First-principles data

Sc-Zn-Al compound ScZn2Al (space group #123) | DFT-PBEsol | near-Fermi-level density of states (DOS, window half-width ≈ 0.2 eV) 0.607 states/eV per atom | average band velocity magnitude at E_F 5.473 10⁵ m/s | VRH shear modulus G 53.51 GPa | Young's modulus E in the Hill approximation 133.5 GPa | C11 139.3 GPa | C12 59.81 GPa
strontium gold copper silicide (SrAuCuSi2) (space group #119) | WC | near-Fermi-level density of states (DOS, window half-width ≈ 0.2 eV) 0.311 states/eV per atom
iron niobium fluoride (FeNbF6) (space group #225) | PBEsol+SOC | near-Fermi-level density of states (DOS, window half-width ≈ 0.2 eV) 0.602 states/eV per atom | largest atomic spin magnetic moment 3.614 Bohr magnetons | maximum absolute local orbital moment 0.099 Bohr magnetons
magnesium lanthanum iron oxide (MgLa2FeO6) (space group #148) | DFT-r2SCAN | near-Fermi-level density of states (DOS, window half-width ≈ 0.2 eV) 0.305 states/eV per atom | spin polarization around the Fermi energy 100 % | largest atomic spin magnetic moment 3.376 Bohr magnetons
yttrium nickel germanide (YNi4Ge) (space group #65) | rSCAN | near-Fermi-level density of states (DOS, window half-width ≈ 0.2 eV) 0.625 states/eV per atom
Si2Ge3C (space group #44), +2.25% shear strain between [010] and [100] | DFT-r2SCAN | near-Fermi-level density of states (DOS, window half-width ≈ 0.2 eV) 0.025 states/eV per atom | energy relative to the unstrained structure 1.625 meV per atom | stress in shear 1.293 GPa
Ta2Nb2GeSi (space group #99) | AM05 | near-Fermi-level density of states (DOS, window half-width ≈ 0.2 eV) 0.493 states/eV per atom
strontium gallium silicide (Sr2GaSi) (space group #38) | WC | near-Fermi-level density of states (DOS, window half-width ≈ 0.2 eV) 0.452 states/eV per atom | average band velocity magnitude at E_F 3.110 10⁵ m/s
Y-Zr compound YZr3 (space group #25) | rev-vdW-DF2 (remark: doubtful: the average over energy may be far from the value at the Fermi level itself, and can even change the other way) | near-Fermi-level density of states (DOS, window half-width ≈ 0.2 eV) 0.946 states/eV per atom | average band velocity magnitude at E_F 2.603 10⁵ m/s
Pd-Ag compound PdAg2 (space group #164), on the lattice of PdZn2 | DFT-r2SCAN | near-Fermi-level density of states (DOS, window half-width ≈ 0.2 eV) 0.286 states/eV per atom | average band velocity magnitude at E_F 9.871 10⁵ m/s
Ti-Nb-Zn compound TiNbZn4 (space group #216) | r²SCAN-L | near-Fermi-level density of states (DOS, window half-width ≈ 0.2 eV) 1.087 states/eV per atom
Ir-Cu compound IrCu3 (space group #139) | DFT (LDA) | near-Fermi-level density of states (DOS, window half-width ≈ 0.2 eV) 0.792 states/eV per atom | average band velocity magnitude at E_F 2.409 10⁵ m/s